Task: estimate the r2SCAN result for S segregated at the Σ3 (112)[1-10] symmetric tilt grain boundary in fcc Cu (area per solute atom of 0.63 nm²) (remark: not checked against measurements).
Answer: FS segregation energy with the solute in its most stable site on either fracture surface, substitutional site in bulk Cu as zero (negative = bound) -2.60 eV